DFT-PBEsol gives RhCu2 (I4/mmm) a volume per atom of 12.2 Å³ per atom.